Computed values

| Compound | Space group | Method | Average volume per atom [Å3/atom] |
|---|---|---|---|
| Co-Ni-Cu compound CoNi2Cu | Pmm2 | SevenNet-0 (machine-learned potential) | 11 |